DFT results

As measured, NbO2 (tetragonal, I41/a) has a shear modulus of 97.7 GPa (298 K, Hill average from single-crystal constants, ultrasonic pulse). We ran r2SCAN meta-GGA on NbO2 (P21/c, No. 14) and found that its shear modulus is 97 GPa and its Young's modulus is 254 GPa. When Ga10Se13 (R3, No. 146) is calculated with r2SCAN+rVV10, the shear modulus is 17 GPa and the Young's modulus is 42 GPa. When W2Ir2C (P63/mmc, No. 194) is calculated with r2SCAN meta-GGA, the shear modulus is 183 GPa and the Young's modulus is 467 GPa. When MoRhSi2 (P21) is calculated with r2SCAN meta-GGA, the shear modulus is 95 GPa and the Young's modulus is 247 GPa. When SrY2Ga2O7 (I4/mmm, No. 139) is calculated with r2SCAN+rVV10, the shear modulus is 80 GPa and the Young's modulus is 207 GPa. When Cu3Al4O8 (P-1, No. 2) is calculated with r2SCAN+U, the shear modulus is 79.1 GPa and the Young's modulus is 206 GPa. We ran r2SCAN meta-GGA on ScMn2Fe4Sn6 (Cmmm, No. 65) and found that its shear modulus is 64 GPa and its Young's modulus is 158 GPa. We ran r2SCAN+rVV10 on Ba2AlSbTe2 (Pnma, No. 62) and found that its shear modulus is 20 GPa and its Young's modulus is 50 GPa. We ran r2SCAN meta-GGA on ReAu2AlSi (P4/nmm) and found that its shear modulus is 75 GPa and its Young's modulus is 199 GPa. When Ni7Al (Fm-3m, No. 225) is calculated with r2SCAN meta-GGA, the shear modulus is 98 GPa and the Young's modulus is 252 GPa. We ran r2SCAN meta-GGA on BeAl35C26As (Cm, No. 8) and found that its shear modulus is 119 GPa and its Young's modulus is 288 GPa. We ran r2SCAN meta-GGA on delta-MoC and found that its shear modulus is 162 GPa and its Young's modulus is 422 GPa. When Ag2MoO5 (P-1, No. 2) is calculated with r2SCAN+U, the shear modulus is 13 GPa and the Young's modulus is 36 GPa. When TiGeF6 (P1, No. 1) is calculated with r2SCAN meta-GGA, the shear modulus is 7 GPa and the Young's modulus is 17 GPa. We ran r2SCAN meta-GGA on Ba3IrO6 (P21/c, No. 14) and found that its shear modulus is 24 GPa and its Young's modulus is 68 GPa. We ran r2SCAN meta-GGA on Ag3Sn5P6 (I-42m, No. 121) and found that its shear modulus is 28 GPa and its Young's modulus is 71 GPa.